DFT results

Within rSCAN, the Sc-Au-In-Al compound Sc3AuIn2Al3 (space group P-62m) is found to have a calculated E_gap of 0.0 eV.